[r2SCAN] BaAgGe (Imm2, No. 44): calculated VBM–CBM gap = 0.00 eV
[r2SCAN] La6CoRh2Pt (R3, No. 146): absorptive part ε2 of the interband dielectric function averaged from 800 to 2500 nm = 35
[r2SCAN] Mg2Sb (P4/nmm, No. 129): position of the reflectivity dip = 720 nm, dip reflectance = 36 %
[r2SCAN+rVV10] C2H4LiNaO5 (P-1, No. 2): formation enthalpy = -1.33 eV per atom